Calculated properties

Q: What does rVV10 give for a 2D sheet of TiS2I2 (C2/m) (3 ML)?
A: The E_vac − E_CBM is 5.23 eV.

Task: estimate the PBEsol result for In5GaSb6(100) surface (C2) (slab thickness = 13.7 Å).
Answer: E_vac − E_CBM 4.07 eV

Task: estimate the PBEsol result for LuSeO3Cl(010) surface (Pnma) (slab thickness = 10.2 Å).
Answer: E_vac − E_CBM 3.24 eV

Q: What does PBEsol give for CdBiS2Cl(100) surface (C2/m) (slab thickness = 12.7 Å)?
A: The E_vac − E_CBM is 4.22 eV.

Task: estimate the PBEsol result for Cd2Zn2S3Te(11-20) surface (R3m) (slab thickness = 10.1 Å).
Answer: E_vac − E_CBM 4.04 eV

Task: estimate the PBEsol result for NaLiBe2As2(11-20) surface (P-3m1) (slab thickness = 9.5 Å).
Answer: E_vac − E_CBM 3.25 eV

Q: What does rVV10 give for a 2D sheet of SnHfSe3 (P2_1/m) (2 ML)?
A: The E_vac − E_CBM is 4.85 eV.

Task: estimate the r2SCAN result for LiBa2CuP2(11-20) surface (P-6m2) (slab thickness = 6.4 Å).
Answer: E_vac − E_CBM 2.17 eV

Q: What does HSE06 give for LaCu2F6(110) surface (C2/m) (slab thickness = 3.7 Å)?
A: The E_vac − E_CBM is 4.28 eV.

Q: What does optB88-vdW give for a 2D sheet of GeSSe (Pmm2) (1L nanosheet) (remark: doubtful)?
A: The E_vac − E_CBM is 4.23 eV.

Q: What does LDA give for the (010) surface of ScPb2BiO6 (P21/c) (8.8 Å film)?
A: The E_vac − E_CBM is 5.12 eV.

Q: What does PBEsol give for Al4PAs2Sb(100) surface (I-42m) (slab thickness = 11.5 Å)?
A: The E_vac − E_CBM is 4.74 eV.

Q: What does rVV10 give for a 2D sheet of NpI3 (neptunium(III) iodide) (Cmcm) (3 ML)?
A: The E_vac − E_CBM is 4.57 eV.

Task: estimate the HSE06 result for the (110) surface of BeSiSb2 (I-42d) (10.2 Å film).
Answer: E_vac − E_CBM 4.51 eV

Task: estimate the PBEsol result for CsLiMgS2(100) surface (I-4m2) (slab thickness = 8.3 Å).
Answer: E_vac − E_CBM 2.08 eV

Task: estimate the r2SCAN+D3(BJ)-ATM result for a 2D sheet of Mo2SSe2Te (remark: doubtful).
Answer: E_vac − E_CBM 3.58 eV

Q: What does HSE06 give for a film, in (110) orientation, of Cs2RbScF6 (≈13-Å-thick layer with the outermost F substituted by Br, indices in the ordered crystal's lattice basis)?
A: The E_vac − E_CBM is 2.28 eV.

Q: What does r2SCAN+rVV10 give for a sheet of CdAt2 (R-3m) (2 layers)?
A: The E_vac − E_CBM is 3.85 eV.

Task: estimate the r2SCAN+rVV10 result for B2CS(110) surface (I-42d) (slab thickness = 10.2 Å).
Answer: E_vac − E_CBM 4.38 eV

Task: estimate the HSEsol result for the (11-20) surface of Hg2ZnSTe2 (P3m1) (4.4 Å film).
Answer: E_vac − E_CBM 3.56 eV

Q: What does PBEsol+D3 give for the (100) surface of MgZnO2 (Pna21) (5.7 Å film)?
A: The E_vac − E_CBM is 3.26 eV.

Task: estimate the PBEsol result for HfFeGe(001) surface (P4/nmm) (slab thickness = 6.2 Å).
Answer: E_vac − E_CBM 3.23 eV

Q: What does HSE06 give for the (11-20) surface of In2Ga2P3As (P3m1) (4.0 Å film)?
A: The E_vac − E_CBM is 3.44 eV.

Q: What does PBEsol give for the (100) surface of KMnCl3 (P4/mbm) (10.3 Å film) (remark: not the ground state)?
A: The E_vac − E_CBM is 4.27 eV.

Task: estimate the LDA result for a 2D sheet of SnGeS2Se2 (Cm) (4 ML) (remark: doubtful).
Answer: E_vac − E_CBM 5.43 eV

Task: estimate the PBEsol result for UBi2O6(11-20) surface (P-3m1) (slab thickness = 5.8 Å).
Answer: E_vac − E_CBM 3.84 eV

Q: What does r2SCAN give for the (110) surface of PbClBr (Pnma) (7.8 Å film)?
A: The E_vac − E_CBM is 3.26 eV.

Task: estimate the HSE06+D3 result for a 2D sheet of MgI2 (magnesium diiodide) (R-3m) (3 ML).
Answer: E_vac − E_CBM 2.54 eV

Task: estimate the r2SCAN result for a 2D sheet of W2S2SeTe (Cm) (2 ML) (remark: doubtful).
Answer: E_vac − E_CBM 5.06 eV

Task: estimate the HSEsol result for the (010) surface of Fr2Tl3I5 (C2/m) (10.1 Å film).
Answer: E_vac − E_CBM 1.69 eV

Task: estimate the HSE06 result for a neutral Se monovacancy (site 2 of 3) in a sheet of In4S2Se3Te (20-atom supercell) (remark: doubtful).
Answer: E_vac − E_CBM 5.29 eV

Task: estimate the rVV10 result for a sheet of AsSeCl (C2/m) (1 layer).
Answer: E_vac − E_CBM 4.93 eV